DFT results

AuTa2F12 [#2]
functional: r²SCAN+rVV10
saturation magnetization: 0.055 T

C12H14MnN4O14 [#2]
functional: r²SCAN+U+rVV10
saturation magnetization: 0.14 T

YZr3Co8 [#160]
functional: r2SCAN
saturation magnetization: 0.51 T
spin polarization ratio at the Fermi level: 6 %

α-Fe6Ga5
functional: r2SCAN
saturation magnetization: 1.20 T
spin polarization ratio at the Fermi level: -42 %

EuRuOsP2 [#119]
functional: r2SCAN
saturation magnetization: 0.91 T
spin polarization ratio at the Fermi level: 35 %

NaVSe2 [#166]
functional: r2SCAN
saturation magnetization: 0.28 T
spin polarization ratio at the Fermi level: 100 %

TlCuTcF6 [#149]
functional: r2SCAN
saturation magnetization: 0.22 T

Y12Co6Ge [Im-3]
functional: r2SCAN
saturation magnetization: 0.013 T
spin polarization ratio at the Fermi level: 5 %